Computed values

HfInBiSe (Cm, no. 8) by r2SCAN+rVV10 => density 9.55 g/cm³, energy above competing phases 43 meV/atom, cohesive energy 4.31 eV/atom, states at Fermi level 0.19 per eV per atom
Cu$_{2}$HgRuSe$_{4}$ (P2/m, no. 10) by r2SCAN+rVV10 => density 7.92 g/cm³, energy above competing phases 147 meV/atom, cohesive energy 3.49 eV/atom, states at Fermi level 0.23 per eV per atom